DFT results

Al2IrSc in No. 63 by DFT-r2SCAN → elastic constant (C44) 62.3 GPa, elastic constant (C55) 92.8 GPa, elastic constant (C66) 38.4 GPa
NbNiAl in I4mm by DFT-r2SCAN → mean Bader charge (Nb) 0.42 e, mean Bader charge (Ni) -1.49 e, mean Bader charge (Al) 1.08 e
AgCu2TeS in P21/m by DFT-r2SCAN → permittivity at 633 nm (ε1) 4.2, permittivity at 633 nm (ε2) 1.3
Pd6La2BSb in No. 166 by DFT-r2SCAN → unscreened plasma energy of free electrons 2.52 eV, least unscreened plasma energy over polarisations 2.32 eV, lowest plasmon 10.47 eV, sunlight absorbed by an opaque piece 48 %, daylight through a 10 nm film 33 %, width of hyperbolic range 0.00 eV
CuRh14Mn in No. 123 by DFT-r2SCAN → site moments (Mn) 3.69 μB, site moments (Cu) -0.05 μB
HfRb2I4Br2 in No. 139 by r2SCAN+rVV10 → band centre from the valence band top (filled shells, Br 4p) -2.11 eV
Sc2YSiC in No. 123 by DFT-r2SCAN → interband ε2 (3 eV) 15, interband ε2 (5 eV) 7.7
Al5RuFe4 in No. 123 by DFT-r2SCAN → resistivity times mean free path along worst axis 26.6 ×10⁻¹⁶ Ω m²
C7H6ClNO in No. 14 by r2SCAN+rVV10 → distance to the next valence band 0.00 eV
BaZnMnF7 in P21/c by r2SCAN+U → electron mass (at 2° from [101]) 3.7 m_e, electron mass (along b) 25 m_e
La3Pt2Sn4 in C2/m by DFT-r2SCAN → bulk modulus 71 GPa
CrB-type niobium monoboride by DFT-r2SCAN → quadrupole coupling size (B) 0.268 MHz, highest NQR line (B) 0.154 MHz
Rb5Np2O12 in No. 12, Np-237 Mossbauer data by DFT-r2SCAN → isomer shift against NpAl2 (Np) -71 mm/s
Ca3C3S in No. 8 by DFT-r2SCAN → electrons per atom (filled shells, C 2p) 3.6, electrons per atom (filled shells, S 3p) 5.4, band centre from the valence band top (filled shells, S 3p) -2.71 eV
Pd3Bi2Sb in Cmcm by DFT-r2SCAN → resistivity times mean free path along worst axis 13.9 ×10⁻¹⁶ Ω m²
FeCrVSi in No. 216 by DFT-r2SCAN → reflectance (450 nm) 59 %, reflectance (550 nm) 61 %, reflectance (633 nm) 56 %, reflectance (650 nm) 55 %
ordered Rb0.5K0.5InCl2 in No. 10 by r2SCAN+rVV10 → calculated least direct gap 3.06 eV
CeK2CsF6 in No. 146 by r2SCAN+U → other spins edge below the valence band top 4.58 eV, other spins edge above the conduction band bottom 0.11 eV
SnAgNa2Cl8 in No. 2 by r2SCAN+rVV10 → hole mass (at 16° from the normal to the ab plane) 12 m_e, hole mass (at 6° from a) 26 m_e
TaMnCoRu in F-43m by DFT-r2SCAN → colour CIELAB (L*) 79, colour CIELAB (a*) 2, colour CIELAB (b*) -2, colour CIELAB (C*) 2
RbLaGeC4N8 in No. 82 by DFT-r2SCAN → electrons per atom (filled shells, N 2p) 3.9, band centre from the valence band top (filled shells, N 2p) -3.00 eV
Mo3V2Ta2 in No. 12 by DFT-r2SCAN → reflectance (450 nm) 58 %, reflectance (550 nm) 58 %, reflectance (633 nm) 59 %, reflectance (650 nm) 60 %
ordered PbSe0.2S0.8 in No. 12 by r2SCAN+rVV10 → electron mass (along b) 0.19 m_e, electron mass (across that direction) 0.18 m_e
Se2Br2 in P21/c by DFT-HSE06 → calculated band gap 2.53 eV
ScCrO4 in C2221 by r2SCAN+U → electron mass (along a) 1.9 m_e, electron mass (along c) 2.0 m_e, electron mass (along b) 6.2 m_e
PaAuKTe3 in No. 63 by r2SCAN+rVV10 → band centre from the valence band top (filled shells, Pa 5f) -0.70 eV, electrons per atom (filled shells, Te 5s) 1.7, band centre from the valence band top (filled shells, Te 5s) -11.32 eV, electrons per atom (filled shells, Te 5p) 4.5, band centre from the valence band top (filled shells, Te 5p) -2.78 eV
V9Se8 in P1 by DFT-r2SCAN → electron mass (at 20° from c) 5.7 m_e, electron mass (at 21° from the normal to the ac plane) 7.3 m_e
Ga12MnY3 in No. 123 by DFT-r2SCAN → magnetisation 0.15 T, spin polarisation at Fermi level -17 %
ZnCaBaSe3 in No. 63 by r2SCAN+rVV10 → formation energy -1.85 eV per atom
GaRu2La2 in No. 64 by DFT-r2SCAN → field gradient Vzz (La) -10.9 ×10²¹ V/m², field gradient's asymmetry (La) 0.24, quadrupole coupling size (La) 54.1 MHz, highest NQR line (La) 11.5 MHz, field gradient Vzz (Ru) -15.2 ×10²¹ V/m², field gradient's asymmetry (Ru) 0.43
Rb2Ca2O3 in P21/c by r2SCAN shifted to the HSE06 gap → onset of direct absorption at 1 per μm 4.36 eV, calculated onset above band gap 0.48 eV, onset of direct absorption at 10 per μm 5.21 eV, direct absorption at 589 nm 0.00 per μm, efficiency of an ideal solar cell 0.5 μm thick by direct absorption 0.0 %
Ru3NbZr2 in No. 65 by DFT-r2SCAN → volume 16.8 Å³ per atom